Relaxed structures from a DFT study of a Si vacancy near the interface of HfO2/SiO2 on Si(110)

They can include metastable forms and reference structures, such as a clean host or a free molecule. Learned potentials proposed many of the starting structures, and made any amorphous part.

A periodic cell (H4Hf34O130Si121, charge -3, net moment 1 μB), relaxed in r2SCAN:
289
Lattice="10.8885 0 0 0 11.549 0 -0.6497 0.8591 35.8661" pbc="T T T"
Si 2.385 5.871 0.202
Si 8.007 6.019 0.318
Si 1.161 7.929 0.347
Si 6.697 7.996 0.307
Si 2.53 9.887 0.275
Si 6.743 3.983 0.392
Si 7.893 10.061 0.38
Si 2.575 2.153 0.507
Si 1.213 0.245 0.604
Si 6.478 0.401 0.552
Si 8.088 2.069 0.557
Si 1.091 3.958 0.571
Si 3.907 5.978 2.12
Si 5.286 7.927 2.228
Si 5.338 4.082 2.319
Si 9.321 5.993 2.314
Si 10.712 7.932 2.321
Si 3.862 9.819 2.261
Si 9.315 9.871 2.311
Si 5.165 0.221 2.433
Si 3.909 2.193 2.421
Si 10.758 0.184 2.511
Si 9.418 2.109 2.458
Si 10.682 4.067 2.483
Si 2.576 5.997 4.163
Si 6.598 7.908 4.211
Si 6.62 0.194 4.285
Si 7.974 2.124 4.306
Si 2.527 2.165 4.326
Si 6.641 4.077 4.281
Si 7.989 6.006 4.257
Si 1.172 7.905 4.257
Si 2.55 9.812 4.254
Si 7.984 9.82 4.261
Si 1.219 0.199 4.394
Si 1.186 4.097 4.354
Si 3.905 5.985 6.146
Si 5.267 0.202 6.204
Si 3.908 2.132 6.227
Si 9.349 2.124 6.231
Si 5.271 4.059 6.201
Si 9.335 5.996 6.194
Si 5.267 7.906 6.155
Si 10.72 7.904 6.202
Si 3.908 9.825 6.197
Si 9.341 9.827 6.206
Si 10.722 0.199 6.296
Si 10.7 4.069 6.269
Si 6.616 0.203 8.131
Si 2.537 2.1 8.148
Si 6.628 4.034 8.133
Si 2.554 5.96 8.109
Si 7.961 5.987 8.106
Si 1.214 7.91 8.113
Si 6.593 7.915 8.095
Si 2.548 9.847 8.142
Si 7.988 9.827 8.146
Si 8.01 2.115 8.175
Si 1.196 4.037 8.185
Si 1.146 11.736 8.255
Si 9.43 5.984 9.941
Si -0.155 7.932 10.02
Si 5.188 7.903 9.996
Si 9.394 9.879 10.047
Si 5.232 11.748 10.041
Si 3.834 2.11 10.112
Si 9.443 2.053 10.063
Si -0.171 4.04 10.114
Si 5.273 3.999 10.07
Si 3.904 5.925 10.066
Si 3.828 9.855 10.142
Si -0.056 11.724 10.303
Si 6.871 3.98 11.832
Si 8.089 5.961 11.816
Si 6.715 7.847 11.753
Si 1.252 7.884 11.91
Si 6.662 11.761 11.898
Si 8.143 2.023 12.006
Si 2.31 2.102 11.964
Si 2.534 5.942 12.013
Si 8.01 9.801 11.955
Si 2.41 9.93 12.103
Si 1.047 4.058 12.156
Si 0.986 11.801 12.706
Si 3.853 2.358 13.636
Si 5.408 4.093 13.566
Si 5.419 7.971 13.642
Si 5.141 0.416 13.659
Si 4.117 9.864 13.733
Si 9.293 5.939 13.814
Si 4.088 5.999 13.803
Si -0.126 7.782 13.763
Si 9.509 9.764 13.801
Si 9.413 1.638 13.997
Si 10.44 3.884 14.11
O 1.583 0.428 14.361
H 5.859 0.666 14.915
H 8.294 6.147 14.904
O 6.424 8.275 14.909
O 3.33 2.805 15.182
O 5.675 3.994 15.243
O 0.775 7.763 15.185
O 8.378 1.312 15.308
O 3.536 5.503 15.318
O 8.809 9.313 15.269
O 3.907 9.517 15.356
O 0.271 4.154 15.622
Si 4.145 4.064 15.874
Si 7.324 9.166 15.895
Si 1.404 11.624 15.901
O 0.533 10.254 16.023
O 6.877 10.714 16.131
Si 0.87 8.736 16.458
Si 7.721 0.501 16.553
O 2.79 11.366 16.727
O 0.675 1.191 16.799
Si 3.437 9.888 16.83
Si -0.052 4.42 17.164
O 2.321 8.75 17.186
O 7.213 8.391 17.302
O 6.689 1.411 17.442
O 9.496 5.322 17.38
O 4.093 3.958 17.467
O -0.175 8.307 17.605
O 8.893 11.558 17.577
O 1.159 5.179 17.946
O 10.519 3.082 18.021
O 4.51 9.88 18.046
Si 0.605 1.825 18.265
O 7.113 5.821 18.622
Si 8.703 5.701 18.709
Si 6.582 1.759 19.029
O 2.021 2.245 18.975
O 9.039 7.281 19.141
Hf 6.888 7.873 19.128
Si 10.507 8.025 19.159
O 7.39 3.105 19.355
Hf 3.746 3.596 19.364
Hf 9.191 11.095 19.438
O 0.023 0.873 19.491
Si 1.339 5.536 19.537
O 5.065 1.997 19.604
O 4.789 7.837 19.597
Si 4.23 9.413 19.585
O 0.681 7.008 19.807
O 7.78 9.559 19.782
O 7.324 0.546 19.873
O 2.911 5.552 19.851
O 10.414 9.404 20.007
O 9.029 4.953 20.11
O 2.739 9.728 20.074
O 0.627 4.419 20.462
O 5.073 4.735 20.489
Hf 7.028 4.477 20.729
O 5.256 10.042 20.661
Hf 1.68 1.409 21.016
O 6.721 6.665 20.991
O 3.066 2.872 21.167
Hf 4.479 6.576 21.34
Hf 6.946 10.699 21.482
O 9.068 11.272 21.496
O 3.215 11.935 21.696
Hf 10.141 4.659 21.907
O 3.084 7.927 21.971
O 0.744 11.165 21.967
O 6.398 3.024 22.082
O 9.579 7.367 22.071
Hf 2.499 9.955 22.076
Hf 4.589 2.021 22.216
Hf 9.999 9.384 22.193
O 7.83 9.152 22.514
O 9.495 2.838 22.631
O 8.104 4.975 22.554
O 5.816 11.912 22.557
O 1.068 2.099 22.808
O 3.4 5.585 22.782
Hf 7.742 7.087 22.768
O 0.95 8.756 22.923
O 0.549 5.522 23.021
O 5.614 7.395 23.067
Hf 10.185 0.844 23.193
Hf 1.806 6.977 23.431
Hf 7.632 2.886 23.714
O 3.788 9.996 23.715
O 3.677 3.025 23.811
O 8.303 0.981 23.941
O 9.789 10.457 23.862
O 5.951 4.75 24.45
Hf 4.927 11.677 24.478
Hf 3.99 4.905 24.553
Hf 4.936 8.507 24.573
O 6.326 10.095 24.589
O 6.026 1.903 24.704
Hf 1.892 2.34 24.734
O 8.33 6.765 24.746
O 3.335 7.145 24.826
O 0.18 1.141 25.006
O 3.099 0.801 25.264
O 2.025 4.336 25.312
O 0.662 6.849 25.372
Hf 8.282 10.58 25.362
O 7.93 3.531 25.626
Hf 7.141 5.465 25.985
O 5.862 7.111 26.002
O 9.735 9.275 26.029
Hf 9.777 7.389 26.11
O 8.857 12.047 26.502
O 4.5 9.274 26.567
O 5.261 11.867 26.596
Hf 6.384 2.361 26.674
O 3.856 5.465 26.677
Hf 1.709 5.717 26.813
O 1.567 2.079 26.889
O 7.368 9.855 27.043
Hf -0.13 12.089 27.039
O 4.354 2.607 27.174
O 8.563 6.176 27.328
Hf 3.234 0.823 27.372
O 6.195 4.303 27.369
Hf 4.442 7.387 27.437
O 1.715 10.86 27.376
O 0.106 4.691 27.579
O 2.43 7.603 27.61
Hf 5.718 10.245 27.858
O -0.138 7.433 27.991
Hf 1.095 9.072 28.259
Hf 4.375 4.223 28.406
O 6.797 1.731 28.484
O -0.452 1.771 28.495
O 2.431 4.587 28.494
O 10.365 10.474 28.493
Hf 1.012 3.066 28.693
O 5.34 8.552 28.926
Hf 9.744 5.712 28.968
O 4.894 6.101 29.016
O 4.283 11.47 28.988
O 2.599 1.852 29.269
O 8.012 11.361 29.608
O 8.215 4.681 29.739
Si 9.46 10.678 29.826
Si 7.282 1.224 29.924
O 0.157 4.366 30.136
O 1.687 8.999 30.087
O 4.644 3.326 30.316
O 9.104 9.225 30.345
Hf 4.073 1.16 30.564
O 8.313 2.24 30.623
O 9.723 6.796 30.64
Hf 5.329 7.258 30.615
O 6.007 0.962 30.879
O -0.533 11.505 30.885
Si 8.137 3.788 31.074
O 7.191 7.543 31.072
Si 8.749 7.931 31.216
O 3.954 8.428 31.362
Si 2.36 8.513 31.493
O 0.385 2.337 31.646
Si 0.018 3.924 31.704
Si 5.151 4.079 31.714
O 4.79 5.629 31.695
O 6.751 3.935 31.885
O 1.768 7.063 31.912
Si -0.265 0.92 32.135
O 9.357 4.121 32.117
O 3.263 11.798 32.114
O 1.077 4.678 32.664
O 1.972 9.531 32.678
O 4.396 3.15 32.836
O 8.977 8.364 32.762
O 9.252 1.145 32.956
Si 2.254 11.053 33.142
O 0.827 11.802 33.105
Si 1.261 6.216 33.184
O -0.212 6.64 33.664
Si 9.559 7.705 34.099
Si 8.948 1.18 34.538
Si 4.34 3.09 34.468
O 2.245 6.429 34.477
O 2.72 10.978 34.706
O 8.127 2.521 34.95
O 8.398 6.918 34.9
O 8.169 11.355 34.931
O 5.03 1.72 35.013
O 2.797 3.089 34.955
O 5.102 4.439 34.977
H 5.153 8.825 34.974
O 10.25 8.854 35.007
O -0.516 1.284 35.256
H -0.496 4.641 35.29

A periodic cell (H4Hf34O130Si121, charge -3, net moment 1 μB), relaxed in r2SCAN:
289
Lattice="10.8885 0 0 0 11.549 0 -0.6497 0.8591 35.8661" pbc="T T T"
Si 2.385 5.783 0.203
Si 8.015 5.914 0.307
Si 6.691 7.879 0.292
Si 2.541 9.795 0.269
Si 7.88 9.953 0.337
Si 6.744 3.881 0.386
Si 1.166 7.841 0.352
Si 6.466 0.296 0.514
Si 2.571 2.052 0.476
Si 1.21 0.14 0.599
Si 8.079 1.962 0.553
Si 1.093 3.861 0.551
Si 3.901 5.857 2.123
Si 5.285 7.801 2.219
Si 5.33 3.959 2.306
Si 9.326 5.872 2.303
Si 10.711 7.814 2.317
Si 3.865 9.696 2.252
Si 9.309 9.751 2.271
Si 5.159 0.105 2.398
Si 3.896 2.073 2.403
Si 10.753 0.065 2.501
Si 9.415 1.99 2.451
Si 10.686 3.944 2.471
Si 2.568 5.855 4.165
Si 7.99 5.866 4.245
Si 6.597 7.766 4.199
Si 2.548 9.669 4.239
Si 7.976 9.687 4.218
Si 6.614 11.612 4.248
Si 2.525 2.029 4.322
Si 7.968 1.993 4.296
Si 6.633 3.944 4.266
Si 1.167 7.765 4.252
Si 1.18 3.956 4.352
Si 1.218 11.608 4.376
Si 5.259 7.738 6.142
Si 3.897 1.988 6.233
Si 9.34 1.982 6.228
Si 5.266 3.907 6.184
Si 3.889 5.825 6.156
Si 9.332 5.835 6.188
Si 10.711 7.745 6.19
Si 3.914 9.668 6.172
Si 9.335 9.666 6.158
Si 5.257 11.608 6.16
Si 10.705 3.918 6.282
Si 10.705 11.599 6.258
Si 6.598 3.876 8.127
Si 2.545 5.8 8.139
Si 7.97 5.795 8.106
Si 1.198 7.739 8.105
Si 6.581 7.709 8.083
Si 7.941 9.637 8.06
Si 2.544 9.665 8.108
Si 1.215 11.605 8.149
Si 6.596 11.58 8.082
Si 2.599 1.968 8.214
Si 7.977 1.954 8.156
Si 1.199 3.861 8.211
Si 9.34 9.652 9.939
Si 5.16 11.645 9.936
Si 5.204 3.787 10.035
Si 9.43 5.78 9.964
Si -0.166 7.729 10.015
Si 5.187 7.723 9.999
Si -0.171 11.538 10.035
Si 9.377 1.913 10.075
Si 3.867 5.739 10.127
Si 3.857 9.676 10.074
Si -0.149 3.83 10.171
Si 3.728 1.936 10.293
Si 6.599 11.638 11.747
Si 6.812 3.863 11.77
Si 8.051 5.838 11.817
Si 6.738 7.761 11.751
Si 8.017 9.759 11.866
Si 8.054 1.902 12.013
Si 1.17 7.603 11.966
Si 2.419 9.594 12.002
Si 2.482 5.664 12.123
Si 0.693 11.194 12.182
Si 0.91 3.779 12.327
Si 1.73 1.644 13.017
Si 5.393 3.975 13.541
Si 5.114 11.778 13.527
Si 9.594 10.052 13.636
Si 3.861 2.189 13.734
Si 5.462 7.899 13.657
Si 4.059 9.713 13.692
Si 10.607 7.848 13.792
Si 4.114 5.883 13.866
Si 9.153 5.941 13.874
Si 9.101 1.518 14.174
Si 10.229 3.841 14.178
O 1.26 1.295 14.636
H 5.956 11.833 14.718
O 6.495 8.399 14.848
H 8.078 6.178 14.884
O 8.802 9.696 15.132
O 5.792 3.898 15.196
O 3.545 2.644 15.348
O 0.575 7.857 15.255
O 3.857 9.418 15.332
O 7.987 1.496 15.435
O 3.647 5.372 15.403
O 0.207 4.116 15.616
O 0.629 10.45 15.601
Si 7.384 9.309 15.838
Si 1.371 11.882 15.892
Si 4.32 3.954 15.956
O 6.775 10.754 16.279
Si 0.732 9.013 16.356
O 2.864 11.515 16.432
Si 7.503 0.6 16.692
Si 3.374 10.005 16.737
O 0.622 0.941 17.17
Si -0.029 4.455 17.155
O 7.361 8.453 17.217
O 2.142 9.02 17.161
O 9.573 5.426 17.397
O 10.525 8.856 17.549
O 6.409 1.405 17.595
O 4.286 3.91 17.56
O 8.76 11.781 17.665
O 1.246 5.169 17.876
O 10.507 3.135 18.024
O 4.402 9.996 17.994
Si 0.545 1.896 18.431
O 7.146 5.938 18.56
Si 8.733 5.808 18.7
Hf 6.906 7.971 19.039
Si 10.489 8.256 19.041
O 1.979 2.342 19.069
O 9.09 7.391 19.103
Si 6.47 1.821 19.159
O 7.294 3.182 19.347
Hf 3.699 3.709 19.43
Si 1.369 5.738 19.415
O 0.788 7.26 19.448
Si 4.208 9.528 19.549
Hf 9.148 11.22 19.488
O 4.813 7.965 19.551
O -0.074 1.058 19.707
O 7.751 9.661 19.745
O 4.993 2.061 19.83
O 2.932 5.691 19.791
O 7.291 0.652 19.989
O 8.985 5.03 20.095
O 10.388 9.522 20.05
O 2.726 9.821 20.087
O 0.582 4.771 20.428
O 5.054 4.831 20.518
O 5.232 10.176 20.619
Hf 7.015 4.561 20.728
O 6.726 6.762 20.953
Hf 1.681 1.483 21.101
O 3.026 2.988 21.24
Hf 4.502 6.691 21.329
Hf 6.921 10.743 21.509
O 9.041 11.32 21.541
O 3.219 12.008 21.753
Hf 10.129 4.866 21.922
O 3.085 8.003 21.961
O 0.747 11.222 22.014
O 6.406 3.111 22.094
O 9.61 7.336 22.064
Hf 2.502 10.026 22.094
Hf 4.602 2.103 22.211
Hf 10.008 9.432 22.206
O 7.871 9.174 22.48
O 9.517 2.973 22.638
O 8.075 5.059 22.554
O 5.829 11.985 22.572
O 3.444 5.671 22.781
Hf 7.734 7.142 22.763
O 1.064 2.164 22.867
O 0.952 8.802 22.934
O 0.604 5.566 23.07
O 5.628 7.487 23.055
Hf 10.175 0.925 23.215
Hf 1.839 7.039 23.451
Hf 7.656 2.982 23.713
O 3.808 10.052 23.726
O 3.687 3.085 23.838
O 9.777 10.515 23.87
O 8.319 1.083 23.961
O 5.968 4.822 24.452
Hf 4.948 11.751 24.484
Hf 4.006 4.96 24.553
Hf 4.957 8.576 24.591
O 6.361 10.154 24.569
O 6.042 1.975 24.719
O 8.344 6.833 24.748
Hf 1.907 2.393 24.769
O 3.363 7.213 24.837
O 0.187 1.182 25.031
O 3.119 0.848 25.281
O 2.038 4.388 25.336
O 0.685 6.904 25.389
Hf 8.301 10.619 25.386
O 7.952 3.601 25.635
Hf 7.155 5.522 25.993
O 5.879 7.168 26.009
O 9.777 9.328 26.046
Hf 9.796 7.438 26.117
O 8.863 12.087 26.523
O 4.522 9.326 26.581
O 5.295 11.904 26.606
Hf 6.415 2.407 26.683
O 3.87 5.511 26.685
Hf 1.716 5.757 26.835
O 1.589 2.111 26.909
O 7.386 9.861 27.046
Hf -0.114 12.115 27.052
O 4.379 2.636 27.194
O 8.579 6.222 27.335
Hf 3.258 0.854 27.387
O 6.209 4.35 27.371
Hf 4.459 7.43 27.445
O 1.73 10.895 27.393
O 0.119 4.712 27.59
O 2.452 7.645 27.616
Hf 5.745 10.283 27.874
O -0.11 7.447 27.994
Hf 1.109 9.099 28.262
Hf 4.391 4.26 28.407
O -0.431 1.793 28.51
O 6.828 1.762 28.492
O 2.445 4.619 28.507
O 10.37 10.484 28.499
Hf 1.032 3.089 28.708
O 5.353 8.589 28.942
Hf 9.753 5.728 28.968
O 4.907 6.137 29.022
O 4.305 11.501 29
O 2.614 1.873 29.291
O 8.03 11.38 29.62
O 8.227 4.697 29.748
Si 9.475 10.688 29.837
Si 7.302 1.247 29.931
O 0.164 4.379 30.144
O 1.691 8.998 30.09
O 4.67 3.349 30.306
O 9.112 9.245 30.377
Hf 4.09 1.183 30.584
O 8.334 2.257 30.639
O 9.739 6.813 30.637
Hf 5.335 7.276 30.626
O 6.027 0.986 30.884
O -0.493 11.502 30.885
Si 8.151 3.805 31.085
O 7.2 7.549 31.07
Si 8.757 7.936 31.224
O 3.956 8.439 31.376
Si 2.361 8.511 31.496
O 0.386 2.338 31.647
Si 0.028 3.925 31.707
Si 5.165 4.087 31.713
O 4.8 5.637 31.705
O 6.765 3.949 31.898
O 1.783 7.056 31.919
Si -0.24 0.915 32.138
O 9.37 4.137 32.129
O 3.293 11.782 32.125
O 1.107 4.658 32.659
O 1.954 9.53 32.672
O 4.405 3.115 32.806
O 8.978 8.328 32.781
O 9.265 1.102 32.95
Si 2.272 11.042 33.145
O 0.862 11.824 33.115
Si 1.284 6.194 33.183
O -0.193 6.603 33.663
Si 9.559 7.644 34.104
Si 4.346 3.012 34.44
Si 8.934 1.083 34.525
O 2.264 6.38 34.48
O 2.735 10.924 34.709
O 8.127 2.428 34.949
O 2.803 2.992 34.929
O 8.405 6.828 34.888
O 8.13 11.259 34.872
O 5.04 1.637 34.967
O 5.104 4.354 34.966
H 5.141 8.691 34.964
O 10.236 8.784 35.032
O -0.548 1.135 35.276
H -0.502 4.556 35.274

A periodic cell (H4Hf34O130Si121, charge -3, net moment 1 μB), relaxed in r2SCAN:
289
Lattice="10.8885 0 0 0 11.549 0 -0.6497 0.8591 35.8661" pbc="T T T"
Si 2.425 5.864 0.21
Si 8.047 6.012 0.338
Si 6.744 7.993 0.325
Si 2.564 9.883 0.284
Si 6.783 3.975 0.409
Si 1.199 7.922 0.354
Si 7.939 10.058 0.403
Si 2.619 2.146 0.525
Si 1.253 0.242 0.627
Si 6.521 0.394 0.565
Si 8.13 2.064 0.584
Si 1.136 3.95 0.589
Si 3.956 5.973 2.131
Si 5.334 7.925 2.244
Si 5.382 4.073 2.335
Si 9.371 5.988 2.327
Si 10.762 7.926 2.335
Si 3.906 9.814 2.267
Si 9.362 9.867 2.337
Si 5.213 0.213 2.447
Si 3.957 2.184 2.433
Si 10.806 0.176 2.543
Si 9.465 2.1 2.485
Si 10.728 4.059 2.503
Si 2.631 5.989 4.177
Si 6.65 7.908 4.226
Si 6.669 0.188 4.302
Si 8.026 2.115 4.339
Si 2.578 2.152 4.336
Si 6.697 4.071 4.293
Si 8.038 6.003 4.266
Si 1.227 7.898 4.269
Si 2.6 9.809 4.26
Si 8.041 9.821 4.295
Si 1.265 0.19 4.438
Si 1.243 4.089 4.368
Si 5.326 0.199 6.226
Si 3.965 2.129 6.228
Si 5.34 4.045 6.215
Si 3.97 5.979 6.162
Si 9.395 5.992 6.195
Si 5.322 7.909 6.168
Si 10.77 7.907 6.211
Si 3.957 9.825 6.203
Si 9.407 9.84 6.243
Si 9.419 2.108 6.26
Si 10.752 4.063 6.28
Si -0.081 0.199 6.378
Si 2.582 2.09 8.128
Si 6.722 4.004 8.138
Si 2.585 5.965 8.104
Si 8.011 5.978 8.095
Si 1.252 7.921 8.127
Si 6.682 7.925 8.088
Si 2.576 9.869 8.129
Si 6.698 11.738 8.145
Si 8.129 2.071 8.238
Si 1.24 4.034 8.2
Si 8.099 9.837 8.216
Si 1.183 0.209 8.399
Si 9.441 6.003 9.946
Si 5.315 4.005 10.026
Si 3.943 5.924 10.045
Si 5.257 7.88 9.962
Si -0.15 7.958 10.016
Si 5.281 11.75 10.027
Si 3.891 2.126 10.071
Si -0.154 4.062 10.124
Si 3.914 9.826 10.072
Si 9.542 10 10.121
Si 9.564 2.015 10.166
Si 0.293 0.262 10.813
Si 2.194 1.959 11.734
Si 6.832 4.005 11.825
Si 8.088 5.963 11.821
Si 6.724 7.856 11.762
Si 1.274 7.858 11.876
Si 8.037 9.797 11.946
Si 2.454 9.882 11.944
Si 6.668 11.75 11.918
Si 8.091 2.058 11.99
Si 2.563 5.915 11.993
Si 1.092 4.014 12.127
Si -0.186 11.682 13.367
Si 3.676 2.263 13.493
Si 5.287 3.999 13.497
Si 5.091 0.41 13.633
Si 5.392 7.948 13.635
Si 4.07 9.864 13.678
Si 9.313 5.944 13.8
Si 4.062 5.962 13.802
Si -0.08 7.758 13.751
Si 9.487 9.674 13.809
Si 9.232 1.847 14.049
Si 10.488 3.931 14.11
O 1.186 11.859 14.381
H 5.711 0.708 14.934
H 8.341 6.151 14.914
O 6.382 8.301 14.902
O 3.144 2.729 15.044
O 5.525 3.81 15.171
O 0.81 7.764 15.181
O 3.468 5.419 15.286
O 8.795 9.285 15.29
O 3.857 9.502 15.303
O 8.271 1.451 15.373
O 0.276 4.18 15.641
Si 3.998 3.933 15.799
Si 7.294 9.187 15.882
Si 1.259 11.565 15.96
O 6.863 10.747 16.067
O 0.428 10.194 16.203
Si 0.865 8.667 16.503
Si 7.645 0.542 16.565
O 2.729 11.358 16.616
O 0.595 1.17 16.846
Si 3.41 9.894 16.781
Si -0.096 4.44 17.173
O 2.334 8.737 17.186
O 7.159 8.438 17.302
O 3.944 3.815 17.398
O 9.437 5.322 17.362
O 6.576 1.388 17.468
O -0.133 8.129 17.636
O 8.821 11.597 17.582
O 10.467 3.1 18.021
O 1.092 5.207 17.975
O 4.465 9.937 18.015
Si 0.536 1.839 18.295
O 7.064 5.834 18.602
Si 8.652 5.704 18.697
O 1.963 2.239 18.983
Si 6.519 1.755 19.05
O 8.989 7.28 19.145
Hf 6.846 7.883 19.122
Si 10.474 7.987 19.195
O 7.327 3.109 19.341
Hf 3.695 3.59 19.343
Hf 9.14 11.098 19.437
O -0.05 0.897 19.521
O 5.01 1.993 19.642
Si 1.285 5.518 19.573
O 4.748 7.864 19.566
Si 4.192 9.443 19.554
O 2.864 5.542 19.847
O 7.742 9.563 19.786
O 7.282 0.554 19.889
O 0.613 6.972 19.908
O 10.38 9.4 19.981
O 8.985 4.948 20.093
O 2.703 9.748 20.056
O 5.034 4.748 20.442
O 0.586 4.371 20.472
O 5.219 10.066 20.634
Hf 6.981 4.484 20.719
Hf 1.63 1.425 21.025
O 6.673 6.673 20.981
O 3.022 2.889 21.153
Hf 4.437 6.587 21.322
Hf 6.903 10.7 21.488
O 9.028 11.267 21.492
O 3.17 11.948 21.691
Hf 10.094 4.665 21.905
O 3.046 7.936 21.95
O 0.704 11.173 21.964
O 6.352 3.041 22.075
O 9.533 7.377 22.064
Hf 2.463 9.965 22.064
Hf 4.547 2.03 22.199
Hf 9.96 9.393 22.19
O 8.06 4.984 22.542
O 7.79 9.157 22.517
O 9.457 2.848 22.633
O 5.779 11.925 22.551
O 1.031 2.109 22.817
O 3.375 5.592 22.765
Hf 7.698 7.093 22.768
O 0.915 8.762 22.911
O 0.514 5.53 23.005
O 5.575 7.409 23.057
Hf 10.15 0.852 23.202
Hf 1.772 6.983 23.419
Hf 7.59 2.896 23.712
O 3.755 10.003 23.703
O 3.646 3.034 23.8
O 8.268 0.989 23.939
O 9.755 10.462 23.858
O 5.925 4.756 24.446
Hf 3.964 4.915 24.544
Hf 4.896 11.689 24.474
Hf 4.9 8.516 24.57
O 6.291 10.103 24.584
O 5.995 1.911 24.704
Hf 1.867 2.346 24.737
O 8.304 6.766 24.739
O 3.304 7.146 24.81
O 0.154 1.143 25.008
O 3.073 0.809 25.264
O 2.002 4.344 25.307
O 0.64 6.852 25.361
Hf 8.25 10.583 25.365
O 7.903 3.537 25.619
Hf 7.116 5.47 25.985
O 5.836 7.117 25.993
O 9.701 9.274 26.02
Hf 9.755 7.389 26.103
O 8.837 12.048 26.501
O 4.473 9.276 26.567
O 5.237 11.871 26.593
Hf 6.362 2.365 26.676
O 3.837 5.469 26.672
Hf 1.689 5.723 26.811
O 1.546 2.084 26.89
O 7.341 9.86 27.042
Hf -0.151 12.091 27.043
O 4.336 2.611 27.177
O 8.543 6.179 27.323
Hf 3.214 0.829 27.375
O 6.174 4.308 27.369
Hf 4.426 7.386 27.439
O 1.698 10.863 27.377
O 0.089 4.693 27.575
O 2.415 7.605 27.606
Hf 5.69 10.248 27.857
O -0.151 7.435 27.979
Hf 1.083 9.074 28.263
Hf 4.356 4.226 28.412
O 6.791 1.735 28.481
O -0.469 1.774 28.496
O 2.413 4.592 28.49
O 10.351 10.473 28.495
Hf 0.995 3.069 28.698
O 5.331 8.55 28.922
Hf 9.731 5.716 28.965
O 4.879 6.102 29.018
O 4.266 11.474 28.986
O 2.588 1.86 29.267
O 8.006 11.364 29.608
O 8.21 4.678 29.736
Si 9.452 10.681 29.834
Si 7.277 1.227 29.921
O 0.151 4.378 30.132
O 1.681 8.995 30.087
O 4.634 3.332 30.322
O 9.099 9.231 30.359
Hf 4.067 1.167 30.565
O 8.308 2.239 30.625
O 9.715 6.801 30.634
Hf 5.326 7.259 30.619
O 6 0.966 30.872
O -0.538 11.509 30.888
Si 8.138 3.789 31.075
O 7.186 7.55 31.083
Si 8.746 7.934 31.228
O 3.954 8.434 31.357
Si 2.36 8.513 31.494
O 0.387 2.341 31.625
Si 0.022 3.929 31.7
Si 5.152 4.082 31.721
O 4.789 5.632 31.698
O 6.753 3.942 31.883
O 1.778 7.06 31.913
Si -0.256 0.927 32.135
O 9.359 4.123 32.114
O 3.274 11.794 32.111
O 1.089 4.673 32.657
O 1.974 9.533 32.676
O 4.415 3.148 32.848
O 8.991 8.356 32.773
O 9.274 1.157 32.974
Si 2.264 11.054 33.143
O 0.844 11.812 33.096
Si 1.279 6.209 33.188
O -0.195 6.63 33.663
Si 9.584 7.698 34.108
Si 4.379 3.084 34.483
O 2.267 6.419 34.475
Si 8.992 1.181 34.562
O 2.736 10.979 34.702
O 8.427 6.909 34.91
O 5.075 1.715 35.023
O 8.173 2.522 34.977
O 2.837 3.081 34.969
O 5.146 4.431 34.988
O -0.603 8.843 35.013
H 5.203 8.821 34.988
O 8.219 11.354 34.955
O -0.468 1.283 35.269
H -0.449 4.633 35.306
